Calculated properties

An As-on-Se substitution (next to 2 Ag, 3 Ca and 1 Y) in Ca2YAgSe4 (P2/m, no. 10) (substitution level 1/16) was studied in DD-PBE0 (remark: doubtful: the run may have ended in a false, metastable or unconverged electronic or spin state), where its total magnetization of the cell equals 0.500 Bohr magnetons and its largest on-site spin moment equals 0.119 Bohr magnetons.